DFT results

| Crystal | Space group | Theory | Remark | Result |
|---|---|---|---|---|
| copper cobalt fluoride (CuCoF8) | C2/c, No. 15 | r²SCAN | - | largest atomic moment 1.18 μB; magnetisation 0.20 T; lead of parallel spins over the best other order 2 meV per magnetic atom |
| Zr2AuIn2 | I41/amd | r²SCAN | the magnetic order is undecided | largest atomic moment 0.21 μB; magnetisation 0.03 T; size of the spin polarisation at Fermi level 6 %; lead of parallel spins over the best other order -3 meV per magnetic atom |
| HgSc5Cr5F30 | I-4 | r2SCAN+U | the magnetic order is undecided | largest atomic moment 2.41 μB; magnetisation 0.06 T; lead of parallel spins over the best other order -1 meV per magnetic atom |
| Ca3Sb | Pnma | r²SCAN | - | largest atomic moment 0.10 μB; magnetisation 0.08 T; size of the spin polarisation at Fermi level 94 % |
| iron vanadium oxide (Fe3VO7) | R3m, No. 160 | r2SCAN+U | - | largest atomic moment 3.85 μB; magnetisation 0.00 T; lead of parallel spins over the best other order -153 meV per magnetic atom |
| copper nickel molybdenum oxide (CuNiMoO5) | C2/c, No. 15 | r²SCAN | - | largest atomic moment 1.58 μB; magnetisation 0.00 T |
| copper gallium oxide (CuGa3O6) | P-1, No. 2 | r²SCAN | - | largest atomic moment 1.03 μB; magnetisation 0.00 T; lead of parallel spins over the best other order -22 meV per magnetic atom |
| Sr2CoRh intermetallic | R3m, No. 160 | GGA-PBEsol | - | largest atomic moment 1.27 μB; magnetisation 0.00 T; size of the spin polarisation at Fermi level 0.00 %; lead of parallel spins over the best other order -6 meV per magnetic atom |
| CrTa19Nb4S16 | Pm | r2SCAN+rVV10 | - | largest atomic moment 1.90 μB; magnetisation 0.00 T; size of the spin polarisation at Fermi level 0.00 %; lead of parallel spins over the best other order -7 meV per magnetic atom |
| nickel osmium oxide (NiOs2O6) | R3, No. 146 | r2SCAN+U | - | largest atomic moment 1.62 μB; magnetisation 0.23 T |
| FeScGeSe5 | P21/m, No. 11 | r2SCAN+rVV10 | - | largest atomic moment 3.32 μB; magnetisation 0.00 T; lead of parallel spins over the best other order -401 meV per magnetic atom |
| ScMgNi5 intermetallic | R3, No. 146 | r²SCAN | - | largest atomic moment 0.79 μB; magnetisation 0.18 T; size of the spin polarisation at Fermi level 46 % |